compound, symmetry, case, theory, calculated smallest direct gap [eV]
ordered MoS0.5Se1.5, P-3m1, +1.5% biaxial strain in the (0001) plane, HSE06@PBE, 1.661
InGa2P3, Imm2, -2% biaxial strain in the (001) plane, HSE06@PBE, 2.189